First-principles data

formula  symmetry  system  method  remark  result
Zr3Pt5 intermetallic  P4/mmm  Ta_Zr defect (14-fold site), substituted fraction x = 1/12  optPBE-vdW  -  density of states within about 0.4 eV of the Fermi energy 0.488 states/eV per atom
CaMgO4 (calcium magnesium oxide)  P21/c  -  GGA-PBEsol  -  ΔE_mix vs. Pa-3 MgO2 and Pa-3 CaO2 19.90 meV atom⁻¹
Mo3W3Si2 (molybdenum tungsten silicide)  R32  -  WC  -  density of states within about 0.4 eV of the Fermi energy 0.459 states/eV per atom; ΔE_mix vs. Pm-3n Mo3Si and Pm-3n W3Si -3.306 meV atom⁻¹
Ti3Zr3Ge2Si  P-62m  -  HISS  -  density of states within about 0.2 eV of the Fermi energy 0.422 states/eV per atom
Sc4Ir2Rh intermetallic  R-3m  -  GGA-PBEsol  -  atomic volume 18 Å³/atom
Be2SnGeP4  I-4  (100) surface, 5.3 Å film  GGA-PBEsol  doubtful: the cells may differ in a second way, such as a distortion that only some of them made, so their differences needn't come from the stated change  ionization potential 4.9 eV
MnVCo4Sn6 intermetallic  Immm  -  r2SCAN meta-GGA  -  magnetization M 0.8 μ_B/atom
Ba8Au2P (barium gold phosphide)  C2/m  (100) face, d_slab = 19.9 Å  HSE06 hybrid DFT  doubtful: it includes the strain energy of another functional's geometry  E_surf 0.2 J/m^2
PbCdNaKS4  C2  -  TASK  -  median optical transition energy E_med 6.618 eV
ZrIr intermetallic  P21/m  neutral Zr_Ir defect (14-fold site), 32-atom simulation cell  r2SCAN meta-GGA  -  density of states within about 0.4 eV of the Fermi energy 0.575 states/eV per atom
RuFe2Ga  F-43m  neutral Ru vacancy, 32-atom cell, from the pure elements  PET-OMat-S (machine-learned potential)  -  ΔEf 0.7 eV
Sc3Ru2Ir intermetallic  P4/mmm  neutral Ru_Sc defect (next to 4 Ir and 4 Ru), 24-atom cell, chemical potentials of the pure elements  GGA-PBEsol  doubtful  ΔEf 2.2 eV
AuCu4 intermetallic  Immm  neutral V_Cu defect (next to 1 Au and 11 Cu), 35-atom simulation cell, Cu-rich chemical potentials  optB88-vdW  doubtful: it includes the strain energy of another functional's geometry  ΔEf 0.8 eV
Nb12PtSn3 intermetallic  Pmmm  neutral V_Sn defect (site 1 of 2), 32-atom simulation cell  HSE06 hybrid DFT  -  density of states within about 0.4 eV of the Fermi energy 0.844 states/eV per atom
NbW4CrN6 (niobium tungsten chromium nitride)  P-6m2  neutral Cr_W defect (site 2 of 2), 48-atom simulation cell  GGA-PBEsol  not the ground state; doubtful  mean outward NN displacement Δr around the defect -0.012 Å; largest displacement of a host atom 0.123 Å
MgCd2Se3 (magnesium cadmium selenide)  Imm2  -  N12  doubtful: it includes the strain energy of another functional's geometry  ΔEf -0.7 eV/atom